Simulation summary

[AM05] AgAl in R-3m (remark: doubtful): mean Fermi speed = 9.413 10⁵ m/s
[WC] Ag1 Au3 in Pm-3m, No. 221, lattice fixed to that of CuAu3: mean Fermi speed = 10.55 10⁵ m/s
[PBE] Al1 Co1 in R-3m, No. 166, (0001) in-plane biaxial strain of +1%, no out-of-plane cell relaxation: mean Fermi speed = 2.625 10⁵ m/s, spin polarisation of the electronic states near the Fermi level = -44.50 %, largest local magnetic moment (spin contribution) = 1.438 μ_B, strain energy per atom = 2.259 meV/atom, mean biaxial stress (tension positive) = 2.884 GPa
[PBEsol] beta-MgPd3 in Pm-3m, No. 221 (remark: doubtful): mean Fermi speed = 3.320 10⁵ m/s
[PBEsol] Al2 Ni1 in P-3m1, No. 164, +1% (0001) biaxial strain (remark: doubtful): mean Fermi speed = 5.799 10⁵ m/s
[PBE] PtCrO2 in R-3m (remark: not the ground state): mean Fermi speed = 6.513 10⁵ m/s, largest local magnetic moment (spin contribution) = 2.803 μ_B
[LDA] Co2PBr in P3m1: mean Fermi speed = 2.313 10⁵ m/s, largest local magnetic moment (spin contribution) = 1.396 μ_B
[LDA] L1₁-ordered CuPt: mean Fermi speed = 7.548 10⁵ m/s
[PBEsol] hexagonal close-packed Pd, (10-10) in-plane biaxial strain of +2%, no out-of-plane cell relaxation (remark: doubtful): mean Fermi speed = 2.458 10⁵ m/s
[PBE] Al1 Cu1 Pt2 in P4/mmm, No. 123, +3.6% uniaxial deformation along [001] (remark: doubtful): mean Fermi speed = 5.453 10⁵ m/s
[PBEsol] Ba1 Si1 in Cmcm, No. 63, at 0.5 gigapascals (remark: doubtful): mean Fermi speed = 3.016 10⁵ m/s
[PBE+SOC] Se in Pm-3m, No. 221, +2.4% (001) biaxial strain (remark: doubtful): mean Fermi speed = 13.64 10⁵ m/s, strain energy per atom = 11.71 meV/atom
[PBE+D3(BJ)] Mg in Im-3m (remark: doubtful): mean Fermi speed = 10.95 10⁵ m/s
[PBE] Li2PdCd in Fm-3m, on the lattice of Li2PdAg (remark: doubtful): mean Fermi speed = 9.037 10⁵ m/s
[PW91] Ag1 F1 in Fm-3m, No. 225, lattice fixed to that of NaF: mean Fermi speed = 2.262 10⁵ m/s
[PBEsol] Ag1 As1 Cl1 Ni1 in R3m, No. 160: mean Fermi speed = 2.812 10⁵ m/s
[PW91] Cu3Au-type Ni3Mn (remark: doubtful): mean Fermi speed = 2.446 10⁵ m/s
[LDA] Fe1 Ti1 in Pm-3m, No. 221, +2.4% (001) biaxial strain: mean Fermi speed = 4.057 10⁵ m/s
[PBE+D3(BJ)] B2 LiAu (remark: doubtful): mean Fermi speed = 8.476 10⁵ m/s
[PBE] Co1 Li1 O2 in P4/mmm, No. 123: mean Fermi speed = 2.955 10⁵ m/s, spin polarisation of the electronic states near the Fermi level = -52.10 %, largest local magnetic moment (spin contribution) = 2.109 μ_B
[revPBE] Cu1 Ga1 O2 in P3m1, No. 156: mean Fermi speed = 1.309 10⁵ m/s, largest local magnetic moment (spin contribution) = 0.030 μ_B
[revTPSS] Ir1 Pt2 in Immm, No. 71: mean Fermi speed = 3.576 10⁵ m/s
[revPBE] Zn in Fm-3m, No. 225 (remark: doubtful): mean Fermi speed = 14.39 10⁵ m/s
[PBEsol] Ge2 Ru1 in Fm-3m, No. 225, lattice fixed to that of RuCu2 (remark: doubtful): mean Fermi speed = 4.997 10⁵ m/s